Task: estimate the HSE06 hybrid DFT result for K2Mg3H8 in #12.
Answer: calculated band gap E_g 4.41 eV